Simulation summary

In$_2$Ga$_2$P$_3$As (space group Pm) by PBE -> hole mass (harmonic mean over directions) 0.110 m_e
HfZr$_3$O$_8$ (space group Pmm2), +0.8% biaxial strain in the (100) plane by PBEsol (remark: doubtful) -> hole mass (harmonic mean over directions) 1.203 m_e
PbSrTi2O6 (space group P-6m2) by r2SCAN -> hole mass (harmonic mean over directions) 2.289 m_e
InAlO$_3$ (space group R3m), -3% biaxial strain in the (11-20) plane by r2SCAN+rVV10 (remark: doubtful) -> hole mass (harmonic mean over directions) 1.564 m_e
YAlO$_3$ (yttrium orthoaluminate) (space group R$\bar{3}$) by r2SCAN -> hole mass (harmonic mean over directions) 1.609 m_e
Y$_2$CdS$_4$ thiospinel, +1% biaxial strain in the (001) plane by vdW-DF-cx -> hole mass (harmonic mean over directions) 0.581 m_e
InGaO3 (space group R32), +1.2% biaxial strain in the (0001) plane by RPBE (remark: doubtful) -> hole mass (harmonic mean over directions) 1.721 m_e
H2TeO4 (space group P212121), on the lattice of H2SeO4 by r2SCAN+D3(BJ) (remark: doubtful) -> hole mass (harmonic mean over directions) 6.062 m_e